crystal, symmetry, case, theory, result
BeZnS2, Pmn21, -, OFR2, E − E(P-4m2) -6.66 meV per atom
Ba2 H2 S1, P-3m1, -, HSE06, heat of formation -1.26 eV atom⁻¹
Ag1 Co2 Ta1, P4/mmm, cell parameters taken from TaAgAl2, PBEsol, "density of states within about 0.2 eV of the Fermi energy 1.047 states/eV per atom; avg. Fermi velocity v_F 3.582 10⁵ m/s; ħω_p (directional average) 5.369 eV; in-plane Drude plasma frequency 5.860 eV; ħω_p,c 4.218 eV; direction-averaged ρλ 7.755 10⁻¹⁶ Ω m²"
ordered Zr0.5Ti0.5N, P-6m2, -, PBEsol, e-ph resistivity at 300 K (I ∥ ab) 23.74 μΩ cm; 300 K lattice-scattering resistivity along c 9.389 μΩ cm; electron-phonon coupling parameter 0.312; mean free path l_e of conduction electrons at 300 K 10.09 nm
Au3 Ca2 Pt1, R-3m, -, PET-OMat-S (machine-learned potential), wavenumber of the lowest-lying optical phonon at the Brillouin zone centre (negative if imaginary) 39.86 cm-1
As1 Ga4 In2 P3 Sb2, C2, -, LDA, heat of formation -0.20 eV atom⁻¹
ordered Ta0.5Nb0.5Ru2Pt, I4/mmm, -, mBEEF, heat of formation -0.53 eV atom⁻¹
Ge1 Pd5 Sn1, P4/mmm, -, MACE-MPA-0 (machine-learned potential), wavenumber of the lowest-lying optical phonon at the Brillouin zone centre (negative if imaginary) 76.86 cm-1